Simulation summary

aqueous-phase B–O bond scission by H2O in the B(OH)2–OSi(OH)3 cluster model of borosilicate glass, no additional explicit waters, 1 M etchant, direct pathway without adduct formation | DLPNO-CCSD(T)/CBS//B3LYP-D4 plus ωB97M-V/SMD solvation (remark: this method missed its lab check) | Gibbs energy barrier at 25 °C (largest rise from the reactants or any minimum reached first): 149.3 kJ/mol | log10 of the Eyring rate per bond in s⁻¹ (25 °C, in pure water): -13.4
SiO2(101) (α-cristobalite, 4.9 OCH3 nm⁻²), C atom (in C2H6Ga; bonded to 3 H and Ga; one of 2 alike) of reacted GaMe3 (split into C2H6Ga (on O) and C2H6 (with CH3 from the slab, with no bond to the surface)), surface concentration Γ = 0.61 nm⁻² | PBEsol ΔSCF on r2SCAN+rVV10 geometries (remark: its lab check passed, but had no case like this; other products may be lower) | core-level C 1s binding energy (from the vacuum level of the adsorbate-free surface, calibrated to one measured line): 288.33 eV
germanium dangling bond with two Ge neighbors and one O neighbor, near the interface between Ge(001) and HfO2, 0.4 Å into the Ge from interface 2, the lower (001) face of Ge against HfO2, total charge 0, reaction: Ge-H + H2O → Ge-OH + H2 | RPBE (remark: one path at one site in one model; an end point may not be fully relaxed; may include a change elsewhere in the stack; not checked against measurements) | energy of the final state relative to the neutral passivated site alone and H2O in the gas: 0.56 eV
Mn/Ag(100), single adatom at a close-packed step | transition-state theory on RPBE with r2SCAN+rVV10's prefactor (remark: the same calculation in r2SCAN+rVV10 missed its lab check on barriers) | rate per path of descending the step by a hop (25 °C): 730 s⁻¹ | rate per path of descending the step by a hop (100 °C): 65000 s⁻¹ | rate per path of descending the step by a hop (250 °C): 1.1e+07 s⁻¹ | rate per path of descending the step by a hop (400 °C): 1.9e+08 s⁻¹
cubic ordered Mg0.125Zn0.875Se (F-43m), Pd dopant on a Zn site, atomically ordered alloy, substitution at the 4b Wyckoff site, 4 neighbouring Se atoms, average site–Se distance 2.47 Å | r2SCAN with HSE06 band edges | zero phonon line (hole capture at charge -1): 1.47 eV | relaxation energy (hole capture at charge -1): 0.20 eV | mean phonon energy (hole capture at charge -1): 22 meV | lower bound on the Huang Rhys factor (hole capture at charge -1): 9.0 | classical barrier to nonradiative capture (hole capture at charge -1): 1.99 eV | emission width at 300 K (hole capture at charge -1): 0.25 eV
reaction SiF3-OHf(OH)3 + HF (aqueous Si–O cleavage, Hf silicate cluster model), 3 additional explicit water molecules, 1 M etchant, associative mechanism | PBE0-D3(BJ)/SMD//B3LYP-D4 (remark: this method missed its lab check; in ωB97M-V/SMD it lies below a neighboring minimum, so is no barrier from that side; includes the metal's uptake of water; the metal may hold too few waters; forms with a further bridge, which can be much lower, were left out) | Gibbs energy of the fourth transition state relative to the separated reactants (H transfer, 25 °C): -39.8 kJ/mol
O-decorated V_P near the In-terminated interface of Al2O3 on InP(001), 2.0 Å inside InP from interface 1, the cation-terminated top InP (001) surface capped by Al2O3 | HSE06 (remark: one site in one model) | net spin moment (charge state -1): 0.00 μB | length of the O atom's shortest bond, to In (charge state -1): 2.102 Å | intrinsic atomic orbital (IAO) charge of the O atom (charge state -1): -0.83 e
trigonal Ta2C (tantalum hemicarbide) (P-3m1), N interstitial defect, ground-state configuration, N adjacent to 6 Ta and 2 C, for NH3 reacting to give dissolved N and free H2 | r2SCAN+rVV10 on rescaled r2SCAN geometries (remark: not checked against measurements) | solution energy (without zero-point energy): -0.33 eV | solution energy (with zero-point energy from r2SCAN): -0.75 eV
(11-20) face of alpha-AlF3, reaction Al* + F* + HI(g) → AlI* + HF(g) at a top Al atom (originally bonded to 5 F), in-plane supercell area: 1.39 nm2 | RPBE//r2SCAN+rVV10 (remark: not checked against measurements) | reaction energy of the ligand's uptake: 0.57 eV
a-Ga-Zn-O (cation ratio Ga:Zn = 1:2), O atom (bonded to 4 Zn; 3.10 Å from the defect) at an O vacancy holding one H (charge -1; as H on metal; the missing O was bonded to 4 Zn; nearest metals Zn at 1.7 Å, Zn at 2.0 Å, Zn at 2.3 Å, Zn at 2.7 Å and Zn at 3.3 Å) | LAK on r2SCAN geometries (remark: such values missed their lab check; a learned potential made the glass; it may ionize in a larger cell; metals trap two of the electrons, and in HSE06 such forms are almost never as stable as charge +1; includes a lasting rearrangement of the glass) | quadrupole coupling C_Q of ¹⁷O: -2.20 MHz
gas-phase electron-impact dissociative ionization Fe(OAc)3 + e⁻ → OAc⁺ (rearranged) + Fe(OAc)2 + 2e⁻ | B2GP-PLYP-D3(BJ)//ωB97X-D3(BJ) (remark: not checked against measurements) | thermochemical threshold energy at 0 K: 10.38 eV
bare, unpassivated (111) Cu2O, surface O atom (bonded to H and 3 Cu; 0.1 Å below the adsorbate-free surface's top heavy atom) beside reacted HF (split into F (on Cu) and H (on O)), surface concentration Γ = 0.81 nm⁻² | r2SCAN on r2SCAN+rVV10 geometries (remark: another termination may be more stable; the surface is metastable, as it has a lower form; includes a rearrangement of the slab; other products may be lower) | Bader charge of O (ground state): -1.22 e | Bader charge of O (with the core hole, counting its charge): -0.83 e
amorphous Al2O3 with 7.2 F/nm², ligand transfer F* + HI → I* + HF, which hands I to a top Al atom (originally bonded to 2 O and 2 F), in-plane supercell area: 1.11 nm2 | r2SCAN+rVV10 (remark: one patch of a glass that a learned potential made; the surface is metastable, as it has a lower form) | Bader charge of the reacting Al atom at the transition state: 2.58 e | Bader charge of the reacting F atom at the transition state: -0.80 e | Bader charge of the reacting H atom at the transition state: 0.36 e | Bader charge of the reacting I atom at the transition state: -0.38 e
bare Rh(111), band of the antisymmetric deformation of CH3 bonded to N (the higher in wavenumber of 2 such; 2 modes per cell) at the reacting site before the step NMe2* + H* → HNMe2 (earlier: HNMe2 dissociates at a bond to H), 1.0 nm² cell | rev-vdW-DF2 (remark: not checked against measurements) | infrared intensity (per cell, field normal to the surface): 3.1 km/mol
cubic SiC (silicon carbide) (F-43m), Si-core 90° Shockley partial with Si on the C site,, Burgers vector 1/6⟨112⟩, line along ⟨110⟩, glide plane (111), core structure: glide set, with the double-period reconstruction, one defect per 12.3 Å of line | HSE06 on r2SCAN geometries (remark: the same calculation in r2SCAN missed its lab check in Si) | binding energy to the dislocation (positive if they attract, Fermi level 0.64 eV above the valence band): 3.18 eV | binding energy to the dislocation (positive if they attract, Fermi level 2.23 eV above the valence band): 2.34 eV
cubic Mo3Si (trimolybdenum silicide) (Pm-3n), Au diffusing by the vacancy mechanism, substitutional on the Mo site, paired with V_Mo | optB86b-vdW on r2SCAN geometries (remark: not checked against measurements) | solute-vacancy binding energy (positive if they attract): 1.72 eV